GGA-PBEsol gives Sn_Pb in PbRu2TiO6 (space group R3) (1 in 4) a substitutional energy of -0.24 eV.

HSE06 gives Pb substituting for Nb in BaNb2O6 (space group Pbam) (1 in 8) (remark: doubtful: the run may have ended in a false, metastable or unconverged electronic or spin state) a substitutional energy of 10.21 eV.

r²SCAN predicts that Hf_Fe in iron monoaluminide (space group Pm-3m) (1 in 16) (remark: doubtful) has a substitutional energy of -1.95 eV.

GGA-PBEsol gives As_Pt in L10 CoPt (1 in 16) a substitutional energy of 0.41 eV.

optB86b-vdW predicts that As_Se in rocksalt tin selenide (1 in 16) (remark: doubtful: it includes the strain energy of another functional's geometry) has a substitutional energy of 0.93 eV.

r²SCAN+SOC gives Mg_Si (site 2 of 7) in Si7C (space group Pm) (1 in 28) a substitutional energy of 1.23 eV.

MACE-MPA-0 (machine-learned potential) predicts that Cd substituting for Ag in PtAgF4 (space group Fmmm) (1 in 4) has a substitutional energy of -2.78 eV.

PET-OMAD-S (machine-learned potential) predicts that Te substituting for As in MgHgSi2As4 (space group I-4) (1 in 20) has a substitutional energy of 0.27 eV.

SevenNet-l3i5 (machine-learned potential) gives B_O in Y2Sc6O (space group Fm-3m) (1 in 4) a substitutional energy of 5.75 eV.

mBEEF gives B_Si (site 1 of 4) in SnSi4C5 (space group P3m1) (1 in 16) (remark: doubtful: it includes the strain energy of another functional's geometry) a substitutional energy of 2.66 eV.

r²SCAN gives As_Se (next to 1 Rh and 2 Sb) in a sheet of RhSbSe4 (1 in 24) a substitutional energy of 1.45 eV.

MACE-MPA-0 (machine-learned potential) gives Hf substituting for Zr in Sc4ZrRh5 (space group P4/mmm) (1 in 4) a substitutional energy of -0.28 eV.

GGA-PBEsol predicts that Hf_Zr in ScZrRuFe (space group F-43m) (1 in 8) has a substitutional energy of -0.17 eV.

optB86b-vdW predicts that Ta substituting for Sc in ScNi2Al2 (space group P4/nmm) (1 in 8) (remark: doubtful: it includes the strain energy of another functional's geometry) has a substitutional energy of 1.62 eV.

MS-PBEl predicts that Zr substituting for Ta (site 1 of 2) in MnTa2S4Se2 (space group P3m1) (1 in 8) (remark: not the ground state; doubtful: it includes the strain energy of another functional's geometry) has a substitutional energy of -0.91 eV.

PET-OMAD-S (machine-learned potential) gives Ba_Ca (next to 4 As and 6 Pt) in CaPtAs (space group Pmc21) (1 in 8) a substitutional energy of 0.61 eV.

MS-PBEl predicts that Al_Sn (next to 3 Ge and 1 Si) in Sn2Ge7Si3 (space group Cm) (1 in 6) (remark: doubtful: it includes the strain energy of another functional's geometry) has a substitutional energy of -0.34 eV.

PBEsol+D3(BJ) predicts that Ge_Al in AuAl (space group P-6m2) (1 in 12) (remark: doubtful: it includes the strain energy of another functional's geometry) has a substitutional energy of 0.88 eV.

r²SCAN+D3(BJ)-ATM gives Ag substituting for Nb in Ba2LaNbO6 (space group C2/m) (1 in 4) a substitutional energy of 11.63 eV.

GGA-PBEsol predicts that Br_Cl in CsClF2 (space group C2/m) (1 in 8) has a substitutional energy of -0.39 eV.

r²SCAN predicts that W_Ta (site 1 of 2) in TaRh (space group Pmma) (1 in 12) has a substitutional energy of 0.69 eV.

HSE06 predicts that Hg_In (next to 4 P) in In3Ga3P2As4 (space group P3m1) (1 in 9) has a substitutional energy of 1.66 eV.

N12 predicts that Hf_Nb (14-fold site) in Nb3N (space group Pnma) (1 in 24) (remark: doubtful: it includes the strain energy of another functional's geometry) has a substitutional energy of -0.37 eV.

PET-MAD-S 1.6 (machine-learned potential) gives Te_At in Ca2AgO6At (space group R3) (1 in 4) a substitutional energy of -3.62 eV.

GAM predicts that Zr substituting for Ga in wurtzite GaN (space group P63mc) (1 in 18) has a substitutional energy of 0.51 eV.

WC gives N_As in SC16 gallium arsenide (1 in 16) (remark: doubtful: it includes the strain energy of another functional's geometry) a substitutional energy of 0.86 eV.

rVV10 gives Nb_Hf in 1T-hafnium ditelluride (space group P-3m1) (1 in 9) a substitutional energy of 1.47 eV.

optB88-vdW predicts that Al substituting for B in YFeCo3B (space group P6/mmm) (1 in 6) (remark: doubtful: it includes the strain energy of another functional's geometry) has a substitutional energy of 1.43 eV.

GGA-PBEsol gives Ta_Zr (site 3 of 3) in HfZr3S6Se2 (space group P2/m) (1 in 6) (remark: doubtful: it includes the strain energy of another functional's geometry) a substitutional energy of 1.71 eV.

MACE-MPA-0 (machine-learned potential) gives Ge_O (6-fold site) in hexagonal lanthanum oxide (space group P-3m1) (1 in 18) a substitutional energy of 6.97 eV.

optB88-vdW predicts that Se_S (site 4 of 7) in Hf3ZrS7Te (space group P3m1) (1 in 28) (remark: doubtful: it includes the strain energy of another functional's geometry) has a substitutional energy of 0.65 eV.

HSE06 gives Cl_O (5-fold site) in lithium sodium carbonate (space group P-62m) (1 in 18) a substitutional energy of 3.84 eV.